Computed values

## free-standing (-111) slab of monoclinic (P21/c) HfO2 with 6 cation layers, 2 H2O per side, doping 2 Gd_Hf and 1 V_O per 44 Å² cell, dopants in the cation layer under the surface one
r²SCAN+rVV10 results
remark: not checked against measurements
solution energy relative to bixbyite Gd2O3 and monoclinic HfO2: 0.539 eV per Gd

## free-standing (-111) slab of monoclinic (P21/c) Hf0.5Zr0.5O2 with 6 cation layers, Hf and Zr in alternate planes, with 2 H2O taken up on each face, doped with 2 Gd for Hf and 1 O vacancy per 44 Å² cell, dopants in the outermost cation layer at the face with the higher vacuum level before doping
LDA on r²SCAN+rVV10 geometries results
remark: not checked against measurements
solution energy relative to bixbyite Gd2O3 and monoclinic HfO2: -0.284 eV per Gd